Calculated properties

Compound & Symmetry & Case & Theory & Remark & Result & observed \\
\hline
Ba4Y2O5 & P4/mmm & - & r2SCAN+rVV10 & - & ρ_calc 4.48 g/cm³; cohesive energy (E_coh) 5.69 eV per atom; D(EF) 0.174 per eV per atom & - \\
As2Ba3CaF2 & P-1 & - & HSE06+D3 & - & magnetic moment 0.00 μB/atom & - \\
zinc-blende Sn0.5Ge0.5 & - & - & r2SCAN meta-GGA & - & magnetic moment 0.00 μB/atom & - \\
CoRhTeZn & P-4m2 & (001)-oriented surface & r2SCAN meta-GGA & - & workfunction 4.42 eV & - \\
Pt3Sb2 & Ibam & neutral Pt vacancy, Pt-rich & r2SCAN meta-GGA & - & E_form 0.82 eV & - \\
Hf4O12Rb4Sn & P-3m1 & - & r2SCAN meta-GGA & - & E_form -2.93 eV per atom & - \\
BiOY2 & P4/nmm & - & r2SCAN meta-GGA & - & modulus of rigidity (G) 39 GPa; Young's modulus (Y) 101 GPa & - \\
Ba4F20Nb3 & Cc & - & r2SCAN meta-GGA & - & volume per atom 16.3 A^3/atom & - \\
F3O3SbSe & R-3m & - & vdW-DF-cx & - & ρ_calc 3.87 g/cm³; E_hull (compound itself excluded from the hull) -4 meV per atom & - \\
Mo5S36Se6W4 & P3 & - & HSE06+D3 & - & E_form -0.44 eV per atom & - \\
TaCoGe & Pnma & - & r2SCAN meta-GGA & - & E_form -0.36 eV per atom & - \\
Hf3N2Sn & P6_3/mmc & - & r2SCAN meta-GGA & - & bulk modulus 189 GPa & - \\
α-Si2Th & - & (001)-oriented surface & r2SCAN meta-GGA & on (001), C next to Th, H to Si and Th & dissociative adsorption barrier of gas-phase CH4 (r2SCAN) 1.66 eV; ΔE‡_diss(CH4*, r²SCAN) 1.73 eV; CH4 dissociation TS energy (r2SCAN) 1.66 eV; r²SCAN co-adsorption energy of adjacent CH4 fragments 1.45 eV & - \\
Cs4Se3Zn & P2_1/m & (10-1)-oriented surface & r2SCAN meta-GGA & - & specific surface energy 0.16 J/m2 & - \\
CuLi3O24Pr8Ta4 & P-1 & - & r2SCAN meta-GGA & - & volume per atom 12.9 A^3/atom & - \\
PtZn3 & Pmmn & (010)-oriented surface & r2SCAN meta-GGA & - & specific surface energy 1.12 J/m2 & - \\
BaSrLaAlO5 & Pnma & - & HSE06 hybrid DFT & - & theoretical bandgap 4.94 eV & - \\
CaO9Sr3Ta2 & P2_1/c & - & HSE06 hybrid DFT & - & theoretical bandgap 5.38 eV & - \\
AlSiTe & R-3m & - & r2SCAN+rVV10 & - & ρ_calc 3.73 g/cm³; E_hull (compound itself excluded from the hull) 2 meV per atom; cohesive energy (E_coh) 3.98 eV per atom & - \\
Zn15Os(CO3)16 & R-3 & - & the study of doping limits (r2SCAN, against HSE06's band edges) & - & p-type doping limit above the VBM -2.17 eV; depth of the n-type pinning level below the bottom of the conduction band 3.60 eV & - \\
YMnTiO4F & Pnma & - & HSE06 hybrid DFT & - & magnetic moment 0.00 μB/atom & - \\
BMo3 & Cmcm & - & r2SCAN meta-GGA & - & magnetic moment 0.00 μB/atom & - \\
Lu2Te3 & C2/m & - & r2SCAN+D4 & - & ρ_calc 7.36 g/cm³; E_hull (compound itself excluded from the hull) 51 meV per atom & Lu2Te3 (orthorhombic, Fddd): density 7.8 g/cm³ (298 K) \\
AlBe2CuS4 & Pc & - & r2SCAN meta-GGA & - & E_form -1.07 eV per atom & - \\